Calculations on a recoiling Si atom in SiGe in F-43m (bonded to 4 Ge, 144-atom cell at 0 K, kicked along [-1 0.15 0.55], 46° from pointing at a bonded neighbour, on a line that passes 1.1 Å from the Ge atom 4.5 Å ahead, one trajectory after a recoil of 29.7 eV) with HSE06 on r2SCAN geometries (remark: not checked against measurements) yield an excess energy of the relaxed damaged cell over the undamaged cell of 2.97 eV.
With HSE06, we obtain for a C dopant on a P site complexed with a Cd dopant on an In site in InP (charge -1, spin 1/2, about C3v symmetry, nucleus: Cd with 3 P at 2.56 Å and 1 C at 2.67 Å, part of the defect, 2.67 Å from the atom with the most spin) (remark: the isotropic part lacks core polarization) a principal component of the ¹¹¹Cd A tensor smallest in absolute value of 72.9 MHz, a cadmium-111 principal hyperfine constant of middle magnitude of 181 MHz and a largest-magnitude principal value of the ¹¹¹Cd hyperfine tensor of 181 MHz.
Calculations on one Ar atom in GeSe in non-crystalline form (most stable site in a single supercell, center 3.42 Å from the nearest unperturbed host atom, shortest guest–host distance d(Ar–Se) = 3.55 Å) with rev-vdW-DF2 on r2SCAN+rVV10 geometries (remark: not checked against measurements; a learned potential made the glass) yield an insertion energy (from the gas phase, negative when bound) of -0.21 eV.
With r2SCAN ΔSCF, we obtain for a Cl dopant on a Se site complexed with a Re dopant on a W site in 2H-WSe2 (2H polytype, at the measured lattice, charge 0, atom: Se with 1 Re at 2.44 Å and 2 W at 2.52 Å, 2.4 Å from the defect) (remark: such values missed their lab check, which had only other elements) a Se 3d core-level shift (CLS) referenced to the ideal bulk crystal of 0.14 eV, an initial-state term of ΔEB(Se 3d) (defective minus perfect crystal) of 0.13 eV and a final-state contribution to the Se 3d core-level shift relative to the perfect crystal of 0.01 eV.
With RPBE//r2SCAN+rVV10, we obtain for the reaction N-H* + Ti(OiPr)4 → N-Ti(OiPr)3* + iPrOH (first ligand exchange) on TiN(111), with a full layer of NH in the places of the next N (0.93 nm² cell) (remark: not checked against measurements) an adsorption energy of the reactant before it reacts (negative values mean binding) of 0.63 eV, a net reaction energy including product desorption, from separated reactants to separated products of 1.60 eV, a reaction energy from separated reactants to separated products, best site found of 0.80 eV, a reaction energy to the adsorbed product state, referenced to the separated reactants, before desorption of 2.65 eV and an E_des of the gaseous product of -1.05 eV.
Calculations on the reaction Co(iPr-dad)2* → Co(CH3CH(CH3)NCHCNCH(CH3)CH3)(iPr-dad)* + H* on Si-terminated CoSi2(111) precovered with 4.0 CH3 per nm² (1.49 nm² cell, iPr-dad: 1,4-diisopropyl-1,4-diazabutadiene) with harmonic transition-state theory on optB88-vdW//rev-vdW-DF2 (remark: the same calculation in rev-vdW-DF2 missed its lab check on clean surfaces' barriers; the layer rearranges into a higher form than its reference, and a lower one may exist; any barrier to entering the layer is left out; may be too fast, as any rise to the separated fragments isn't counted) yield a log₁₀ of the reaction probability per gas-surface collision at 300 °C, without blocking by the layer of -2.4.
Calculations on an O atom (bonded to 2 Ga and 1 Zn; 3.02 Å from the defect) at an O vacancy holding one H (charge +1; as H on metal; the missing O was bonded to 2 Ga and 1 Zn; nearest metals Ga at 1.8 Å, Zn at 2.1 Å, Ga at 2.8 Å, Zn at 2.9 Å and Ga at 3.2 Å) in amorphous Ga-Zn oxide (Ga:Zn = 1:1) with HSE06 on r2SCAN geometries (remark: such values missed their lab check; a learned potential made the glass) yield a ¹⁷O quadrupole coupling constant (C_Q) of 5.95 MHz.
With r2SCAN ΔSCF on r2SCAN+rVV10 geometries, we obtain for a surface Hf atom (bonded to 5 O, and to F of the adsorbate; 0.9 Å below the adsorbate-free surface's top heavy atom) beside intact adsorbed WF6 on bare monoclinic HfO2(001) (coverage 0.95 per nm²) (remark: its lab check passed, but had no case like this; the surface is metastable, as it has a lower form; its calibration, in a metal, may not carry over; at best metastable, as a reacted form is lower; a bond of the surface opens; less sure for a transition metal in a compound) a Hf 4f7/2 BE (vs. E_vac of the adsorbate-free surface, one-point calibration to experiment) of 22.24 eV.
With HSE06, we obtain for B in an interstitial position in GaP (remark: a lower state may be missing; a further charge may be stable; this method missed its lab check) a q_min (lowest stable charge state) of -1 e.
Calculations on an α-In2Se3-type monolayer of Al2Te3 (relaxed from a polar start, fourfold metal below and sixfold above) with HSE06 on r2SCAN+rVV10 geometries (remark: not checked against measurements) yield a valence band maximum at 0.26 of the way from Γ to M relative to the upper vacuum level of -6.036 eV and an energy of the conduction band bottom at M with the top-side vacuum level set to zero of -4.567 eV.
Calculations on an O dangling bond (backed by one Si) with added F near the interface of SiO2 on Si0.75Ge0.25(001) strained to Si (5.4 Å from interface 1 on the amorphous SiO2 side) with TASK (remark: one site in one model; shallow levels aren't counted; a lower structure may be missing; the passivant doesn't stay bonded at the defect; the defect moves or rebonds away from this site) yield a q (E_VBM ≤ EF ≤ E_CBM, Si0.75Ge0.25) of -1 e.
With rev-vdW-DF2, we obtain for the band of the Ru-C stretch of C bonded to O, Ru and two W (the lower in wavenumber of 2 such; one mode per cell) at the reacting site after the step Ru(dmbd)(CO)3 → Ru(dmbd)(CO)2* + CO* (dmbd = 2,3-dimethylbutadiene) on bare (110)-oriented W (computational cell 1.1 nm² in area) (remark: such values missed their lab check in r2SCAN+rVV10; the product may have lower forms) a harmonic wavenumber of 446 cm-1.
Calculations on an O vacancy (charge 0; 0.8 Å into the monoclinic HfO2 from the interface; nearest its centre are Hf at 1.7 Å, Hf at 1.8 Å and O at 2.5 Å) in a stack of monoclinic HfO2(001) film on an amorphous SiO2 substrate with PBEsol on HSE06 geometries (remark: atoms' shifts narrowly missed their lab check; one small model of the interface) yield a defect-induced initial-state O 1s core-level shift for one atom 3.0 Å from the defect center of 0.07 eV, an initial-state O 1s core-electron binding energy shift (ΔCEBE) induced by the defect on one atom lying 3.1 Å from its centre, the 3rd of 3 classes at that radius from highest to lowest value of -0.01 eV, a defect-induced O 1s core-level binding energy shift (initial-state approximation, single atom at 3.1 Å from the defect centre, 2nd highest in value of 3 groups there) of 0.05 eV, an initial-state O 1s BE shift due to the defect for the atom with the highest of 3 distinct values 3.1 Å from its center of 0.11 eV, a defect-induced initial-state Hf 4f core-level shift for one atom 3.5 Å from the defect center of -0.02 eV and a defect-induced initial-state O 1s core-level shift for one atom 3.6 Å from the defect center of -0.09 eV.
With PBEsol, we obtain for C diffusion along the coincidence interface of Ru(0001) with Si-terminated 3C-SiC(111) (matched at 4:3 surface cells, rotated by 30°, SiC strained by 1.4% and 1.4%) (remark: the same calculation in r2SCAN missed its lab check; an idealized interface) an activation enthalpy of diffusion in the [2-1-10] direction, including any defect formation enthalpy of 1.46 eV, an activation enthalpy of diffusion in the [01-10] direction, including any defect formation enthalpy of 1.46 eV, an activation energy difference relative to bulk diffusion, along the easiest direction of -0.12 eV and an activation energy in the easiest direction minus the bulk value, plus the segregation energy of -0.73 eV.
Calculations on a P atom (bonded to 3 H, and to Ga of the surface) of intact adsorbed PH3 on bare GaN (10-10) substrate (adsorbate coverage of 1.01 per nm²) with HSE06 ΔSCF on r2SCAN+rVV10 geometries (remark: not checked against measurements) yield a P 2p3/2 binding energy shift relative to P bonded to 3 H in gas-phase PH3 of -0.16 eV.
Calculations on a C atom (bonded to H and 2 C; one of 2 alike) of intact adsorbed (1,5-cyclooctadiene)(ethylcyclopentadienyl)iridium on adsorbate-free Ir (111) facet (adsorbate coverage of 0.63 per nm²) with PBEsol ΔSCF on r2SCAN+rVV10 geometries (remark: its lab check passed, but had no case like this; partly dissociated, with a bond stretched by over 18%; a charge-transfer final state, so the main line may lie higher) yield a C 1s core-level binding energy relative to EF (calibrated against one experimental peak) of 283.57 eV.